Computed values

| crystal | symmetry | case | functional | calculated E_gap [eV] |
|---|---|---|---|---|
| NiFeB2 | No. 38 | -2% uniaxial strain along [010] | AM05 | 0.00 |